DFT results

PET-OMat-S (machine-learned potential) run on Sc₄FeRh₃ (I4/mmm) finished: C44 = 50.31 GPa, ν (Hill average) = 0.298, polycrystalline P-wave velocity = 5.495 km/s, transverse elastic wave velocity in the polycrystal = 2.946 km/s, Debye temperature ΘD from the average sound velocity = 385.2 K
MACE-MPA-0 (machine-learned potential) run on YNpH₄ (P4/mmm) finished: VRH shear modulus G = 42.05 GPa, VRH Young's modulus = 107.2 GPa, mixing enthalpy with respect to Fm3̄m NpH₂ and Fm3̄m YH₂ = 10.61 meV/atom, ν (Hill average) = 0.274, polycrystalline P-wave velocity = 4.223 km/s, transverse elastic wave velocity in the polycrystal = 2.357 km/s
HSE06 run on Pb₃SSe₂ (C2/c), (010) facet, 12.8 Å film finished: E_vac − E_CBM = 3.34 eV
HSE06 run on AlAsSiS, 2D sheet (remark: doubtful) finished: E_vac − E_CBM = 3.79 eV
PBEsol run on Mg₄ZnSe₅ (R3m), (112̄0) facet, 4.1 Å film finished: E_vac − E_CBM = 3.42 eV
HSE06 run on Au₆Cu₇ (R3̄m) finished: mean density of states in a window of roughly ±0.4 eV centred on EF = 0.241 states/eV per atom
HSE06 run on Sc₅In₄Ga (P4/mmm), (101) facet, 9.4 Å film finished: work function Φ = 3.58 eV
rVV10 run on LuScS₂Br₂ (Pmm2), 2D sheet, 1 layer finished: calculated band gap Eg = 2.18 eV
r²SCAN+rVV10 run on MgZrNi₂ (Amm2), (010) facet, 6.7 Å film finished: specific surface energy = 1.91 J m-2
r2SCAN run on BaGaAlSe4 (P4/nbm) finished: C44 = 16.58 GPa, ν (Hill average) = 0.257, polycrystalline P-wave velocity = 3.443 km/s, transverse elastic wave velocity in the polycrystal = 1.970 km/s, Debye temperature ΘD from the average sound velocity = 211.3 K
HSE06 run on K2NaNbSe4 (I-42m), (100) surface, 15.9 Å film (remark: doubtful: the cells may differ in a second way, such as a distortion that only some of them made, so their differences needn't come from the stated change) finished: film thickness t from the outermost nuclear positions = 15.20 Å, shortest interatomic distance d_min = 2.388 Å
PBEsol run on Au14CuGe (Amm2), neutral Au vacancy (site 4 of 7), 32-atom cell, from the pure elements finished: E_form = 0.41 eV